First-principles data

r2SCAN+rVV10 predicts that Ba<sub>2</sub>CdUS<sub>5</sub> (No. 36) has a computed band gap of 0.56 eV.